First-principles data

With LDA, we obtain for InTlKF₇ [Amm2] (remark: doubtful: it includes the strain energy of another functional's geometry) an energy relative to the composition-weighted average of KTl₂F₇ and KIn₂F₇ in their Cmmm forms of 4.402 meV/atom.